Calculated properties

| crystal | space group | method | remark | result | experimental value |
|---|---|---|---|---|---|
| CsNd2Ag3Te5 | Cmcm | HSE06 | 4f levels left out | calculated least direct gap 1.73 eV; calculated band gap with spin-orbit coupling 1.35 eV; calculated least direct gap with spin-orbit coupling 1.54 eV | - |
| thorium protactinium nitride (ThPaN3) | Pnma, no. 62 | HSE06 | - | calculated least direct gap 3.20 eV; calculated band gap with spin-orbit coupling 2.97 eV; calculated least direct gap with spin-orbit coupling 2.97 eV | - |
| silver cadmium cobalt fluoride (AgCd2CoF8) | Cmmm, no. 65 | HSE06 | - | calculated least direct gap 0.07 eV | - |
| cesium lithium iodide (CsLi2I3) | P-4m2, no. 115 | r2SCAN+rVV10 | - | calculated least direct gap 4.67 eV; calculated band gap with spin-orbit coupling 4.38 eV | - |
| BaLaCuO2(BO3) | P4bm, no. 100 | HSE06 | - | calculated least direct gap 3.53 eV | - |
| CoFe3V2(PO4)6 | P1 | HSE06 | - | calculated least direct gap 2.75 eV | - |
| KCrP2O5S2 | C2, no. 5 | r2SCAN | - | calculated least direct gap 2.54 eV | - |
| strontium manganese tungsten oxide (Sr2MnWO6) | P21/c, no. 14 | HSE06 | - | calculated least direct gap 3.10 eV; calculated band gap with spin-orbit coupling 3.02 eV | - |
| C5H9N3 | P212121, no. 19 | HSE06 | - | calculated least direct gap 5.21 eV; calculated band gap with spin-orbit coupling 5.11 eV | - |
| Rb3TaPo2S2 | Fmm2, no. 42 | HSE06 | - | calculated least direct gap 2.21 eV; calculated band gap with spin-orbit coupling 1.83 eV; calculated least direct gap with spin-orbit coupling 1.89 eV | - |
| alpha-SrBr2 | - | HSE06 | - | calculated least direct gap 5.57 eV; calculated band gap with spin-orbit coupling 5.53 eV | - |
| cesium neodymium chromium oxide (CsNdCr2O8) | P2/c, no. 13 | HSE06 | 4f levels left out | calculated least direct gap 4.39 eV | - |
| rubidium magnesium bromide (Rb3Mg2Br7) | Cmmm, no. 65 | HSE06 | - | calculated least direct gap 4.73 eV; calculated band gap with spin-orbit coupling 4.43 eV | - |
| SnH2F4 | Cc, no. 9 | HSE06 | - | calculated least direct gap 5.78 eV; calculated band gap with spin-orbit coupling 5.67 eV; calculated least direct gap with spin-orbit coupling 5.71 eV | - |
| C12H18O4 | P-1, no. 2 | HSE06 | - | calculated least direct gap 6.51 eV; calculated band gap with spin-orbit coupling 6.50 eV | - |
| sodium barium uranium nitride (NaBaUN3) | C2/c, no. 15 | HSE06 | - | calculated least direct gap 2.17 eV; calculated band gap with spin-orbit coupling 1.95 eV; calculated least direct gap with spin-orbit coupling 2.06 eV | - |
| C6H12O2 | P-1 | HSE06 | - | calculated least direct gap 7.19 eV; calculated band gap with spin-orbit coupling 7.12 eV | - |
| Ca2NF | Fd-3m | GW (G₀W₀@r2SCAN) | - | calculated least direct gap 3.60 eV; quasiparticle weight at valence top 0.74; quasiparticle weight at conduction bottom 0.83 | - |
| Rb2PdBi2 intermetallic | Cmcm, no. 63 | HSE06 | - | calculated least direct gap 1.06 eV; calculated band gap with spin-orbit coupling 0.62 eV; calculated least direct gap with spin-orbit coupling 1.04 eV | - |
| rubidium magnesium bromide (Rb2Mg3Br8) | C2/m, no. 12 | HSE06 | - | calculated least direct gap 5.18 eV; calculated band gap with spin-orbit coupling 5.05 eV | - |
| Sr3CuSb2O9 | C2/m, no. 12 | HSE06 | - | calculated least direct gap 2.14 eV; calculated band gap with spin-orbit coupling 2.11 eV | - |
| C26H22Cl2IrN6 | P-1 | HSE06 | - | calculated least direct gap 1.24 eV; calculated band gap with spin-orbit coupling 0.90 eV | - |
| C20H30Cl2O2P2Pt | P-1, no. 2 | HSE06 | - | calculated least direct gap 4.29 eV; calculated band gap with spin-orbit coupling 4.18 eV; calculated least direct gap with spin-orbit coupling 4.22 eV | - |
| skutterudite CoAs3 | - | HSE06 | - | calculated least direct gap 0.66 eV; calculated band gap with spin-orbit coupling 0.57 eV; calculated least direct gap with spin-orbit coupling 0.65 eV | band gap = 0.25 eV (skutterudite, approximate), band gap = 0.18 eV (skutterudite, polycrystal, hot-pressed, resistivity) |
| LiVSeS | P-3m1, no. 164 | HSE06 | - | calculated least direct gap 1.56 eV | - |
| magnesium mercury ruthenium oxide (Mg2Hg2RuO6) | C2/m, no. 12 | r2SCAN | - | calculated least direct gap 0.92 eV; calculated band gap with spin-orbit coupling 0.84 eV | - |
| rubidium gadolinium thulium sulfide (Rb2GdTmS4) | P-3m1, no. 164 | HSE06 | 4f levels left out | calculated least direct gap 3.25 eV | - |
| strontium tin telluride (Sr5Sn2Te2) | Cmce, no. 64 | HSE06 | - | calculated least direct gap 1.33 eV; calculated band gap with spin-orbit coupling 1.28 eV; calculated least direct gap with spin-orbit coupling 1.31 eV | - |
| MgFeAlCr3O8 | P1 | HSE06 | - | calculated least direct gap 3.26 eV | - |
| lead phosphide (PbP7) | P21/c, no. 14 | HSE06 | - | calculated least direct gap 1.70 eV; calculated band gap with spin-orbit coupling 1.21 eV; calculated least direct gap with spin-orbit coupling 1.54 eV | - |
| GePS | Pnna, no. 52 | HSE06 | - | calculated least direct gap 2.67 eV; calculated band gap with spin-orbit coupling 2.49 eV | - |
| double perovskite LiLa2SbO6 | - | HSE06 | - | calculated least direct gap 6.30 eV; calculated band gap with spin-orbit coupling 6.00 eV; calculated least direct gap with spin-orbit coupling 6.26 eV | - |